Simulation summary

gas-phase dissociative electron attachment e⁻ + InMe(vinyl) → InMe⁻ + C2H3 by r²SCAN-D4//ωB97X-D3(BJ) (remark: not checked against measurements) -> thermochemical onset at 0 K 1.10 eV
amorphous Si3N4 with 4.3 F and 4.3 NH per nm², reaction N-H* + MoF6 → N-MoF5* + HF, 1.16 nm² cell by optB88-vdW//r²SCAN+rVV10 (remark: not checked against measurements; its edge-sharing tetrahedra may be unusually reactive; one patch of a glass that a learned potential made; the slab has a lower form) -> ΔE_rxn (separated reactants → adsorbed products) -0.43 eV, reaction energy from the separated reactants to the separated products -0.03 eV, energy cost of desorbing the volatile by-product 0.41 eV
an O vacancy in amorphous In-Ga oxide (In:Ga = 1:2), 180-atom sample no. 6 by HSE06 (remark: a learned potential made the glass; not checked against measurements; corrected for the glass's own relaxation) -> activation energy for long-range migration out of the deepest trap site, charge +2 1.62 eV
gaseous BMe(NMe3), name: methyl(trimethylamine)boron by binary-encounter-Bethe (BEB) theory on Hartree-Fock orbitals with an ωB97M-V threshold (remark: not checked against measurements) -> electron-impact TICS at 8 eV 1.24 Å², electron-impact TICS at 10 eV 2.22 Å², electron-impact TICS at 12 eV 2.95 Å², electron-impact TICS at 15 eV 4.10 Å², electron-impact TICS at 20 eV 7.23 Å², electron-impact TICS at 30 eV 12.0 Å²
gas-phase reaction Br2 → 2 Br by RPBE//PBE0-D3(BJ) (remark: not checked against measurements) -> enthalpy change for the reaction at 298 K 184.7 kJ mol⁻¹
OH-terminated amorphous SiO2 (4.1 OH nm⁻²), reaction O-H* + HfCp2Me2 → O-Hf(C5H5)Me2* + CpH (HfCp2Me2 = bis(cyclopentadienyl)dimethylhafnium), cell footprint 1.45 nm² by ωB97M-V//r²SCAN+rVV10 (remark: r2SCAN+rVV10 missed its lab check on barriers; one patch of a glass that a learned potential made; the saddle may be that of another motion; the slab has a lower form) -> barrier height measured from the adsorbed state 1.75 eV, ΔE_TS (vs. separated reactants) 0.45 eV
La-substituted wurtzite Al0.67Sc0.33N (8.33% cation-site substitution), unstressed, one Al28Sc16La4N48 SQS, +P to −P along the lowest unconstrained path located, 48 f.u. switched by HSE06 on r²SCAN+rVV10 geometries (remark: not checked against measurements) -> energy barrier for polarization reversal 54.2 meV per formula unit
the reaction C2H2* → 2 CH* on Si-terminated CoSi2(111) by rev-vdW-DF2 (remark: not checked against measurements) -> reaction energy with each species adsorbed separately 1.77 eV
Be + S system (two neutral atoms in free space), zero of energy at infinitely separated atoms, lowest electronic state obtained by scalar-relativistic PBE0 (remark: not checked against measurements) -> pair potential V(r) at r = 0.3 Å 730.6 eV, pair potential V(r) at r = 0.35 Å 515.5 eV, pair potential V(r) at r = 0.4 Å 369.6 eV, pair potential V(r) at r = 0.45 Å 269.6 eV, pair potential V(r) at r = 0.5 Å 200.3 eV, pair potential V(r) at r = 0.6 Å 117.2 eV
the reaction CCCHCHO* → CCCHCO* + H* on Cu(111) by optB88-vdW//rev-vdW-DF2 (remark: the same calculation in rev-vdW-DF2 missed its lab check) -> E_TS − E_IS, with the adsorbed reactant as initial state 1.17 eV
reaction SiH* → H* + Si* on Ni/Si-terminated NiSi(010) (axes b < a < c) by rev-vdW-DF2 (remark: not checked against measurements) -> reaction energy with each species adsorbed separately -0.10 eV
H2O* → OH* + H* on Ru(0001) precovered with 7.9 O/nm², 1.02 nm² of surface per periodic cell by rev-vdW-DF2 -> stretched O-H bond length in the TS geometry (bond breaking) 1.54 angstrom, absolute value of the transition-state imaginary frequency, frozen slab 888 cm^-1, net QTAIM charge on the adsorbate in the transition state -0.31 e, ZPE(TS) − ZPE(reactant state) -0.22 eV
uncovered (110) face of molybdenum, Cl atom (in Cl3Mo; bonded to Mo, and to 3 Mo of the surface) of the adsorbed product of the step MoCl4* → MoCl3* + Cl* (earlier: MoCl5 dissociates at its bond to Cl), surface coverage 0.89 nm⁻² by PBEsol ΔSCF on r²SCAN+rVV10 geometries (remark: not checked against measurements; the product may have lower forms) -> ΔBE(Cl 2p3/2) vs. Cl bonded to H in HCl(g) (adsorbate-free surface work function Φ added) -3.04 eV
amorphous La2Hf2O7 with one added Cu atom, q = +2, E_F = E_g/2 above the VBM, average of the lowest-energy sites of all cells by DD-PBE0 on r²SCAN geometries (remark: not checked against measurements; a learned potential made the glass) -> solution energy referenced to the isolated Cu atom -1.72 eV
Mo(NH3)F6 adsorbate on the mixed molybdenum/nitrogen termination of beta-Mo2N(001) by rev-vdW-DF2 -> sum of net atomic Bader charges over the adsorbate -1.46 e, adsorbate-induced work function change, one adsorbate per 1.08 nm² -0.06 eV, maximum harmonic vibrational wavenumber of the adsorbate 3461 cm^-1
monoclinic zirconia, Ru substituting for Zr (Ru_Zr), net magnetization 3 μB (q = +1), 2 μB (q = 0) by HISS (remark: the host also self-traps holes; such values missed their lab check) -> 0 K emission peak width (FWHM) for capture of a VBM hole by the 0 charge state 0.53 eV